DFT results

Crystal, Symmetry, System, Functional, Remark, Result, expt.
Ge2SbGaTe5, P3m1, "Hg substituting for Sb, 1 in 4", rev-vdW-DF2, -, lattice constant a 4.191 Å; cell length c 16.66 Å; avg. dopant–NN distance (6 neighbors) 3.098 Å; relative change in volume per atom -0.816 %, -
K4CdAsP, "R3m, rhombohedral", -, r2SCAN, -, atomic volume 37.3 Å^3/atom, -
Mn4SbAs3, P-6m2, -, PBE, -, density of states within about 0.4 eV of the Fermi energy 0.694 states/eV per atom; near-EF spin polarization -15.97 %; maximum atom-resolved spin moment 3.076 Bohr magnetons, -
Sr4In2PN, "Amm2, orthorhombic", "(0 1 0) slab, film thickness 5.9 Å", PBE, -, surface energy σ 0.65 J/m², -
NaSrIn3P4, P-43m, "Cd substituting for Na, 1 in 4", r2SCAN, -, lattice constant a 6.322 Å; avg. dopant–NN distance (4 neighbors) 2.539 Å; relative change in volume per atom 1.354 %, -
yttrium sesquioxide (Y2O3), "R-3c, rhombohedral", "(0001) slab, film thickness 5.1 Å", r2SCAN, doubtful: it includes the strain energy of another functional's geometry, surface energy σ 1.48 J/m², "Y2O3 (cubic, Ia-3): mean surface energy 1.66 J/m² (surface enthalpy)"
ordered AlP0.75As0.25, "Cm, monoclinic", "(0 1 0) slab, film thickness 5.9 Å", PBE, -, ionization energy 5.51 eV, -
CdZnS2, P3m1, "(11-20) surface, 3.9 Å film", HSE06+D3(BJ), -, computed Eg (direct) 3.785 eV, -